Simulation summary

When Mg5PtZn4 in P4/mmm is calculated with DFT (r2SCAN), the mean Bader charge (Mg) is 1.56 e, the mean Bader charge (Pt) is -2.09 e and the mean Bader charge (Zn) is -1.43 e. We ran r²SCAN+rVV10 on K3PmBi2Se6 in C2/m and found that its mean Bader charge (K) is 0.80 e, its mean Bader charge (Pm) is 1.88 e, its mean Bader charge (Bi) is 1.20 e and its mean Bader charge (Se) is -1.11 e. When C13H9ClCu2N4 in P-1 is calculated with r²SCAN+rVV10, the mean Bader charge (Cu) is 0.67 e, the mean Bader charge (C) is 0.22 e, the mean Bader charge (N) is -1.05 e, the mean Bader charge (H) is 0.08 e and the mean Bader charge (Cl) is -0.71 e. We ran DFT (r2SCAN) on Ba2Rh2Sn3 in C2/m and found that its mean Bader charge (Ba) is 1.18 e, its mean Bader charge (Rh) is -0.97 e and its mean Bader charge (Sn) is -0.14 e.